Q: What does SevenNet-l3i5 (machine-learned potential) give for mercury incorporated on the zinc sublattice (site 2 of 5) in orthorhombic CaYZn₁₀ [Pmmm] (1 in 20)?
A: The substitution energy is 0.10 eV.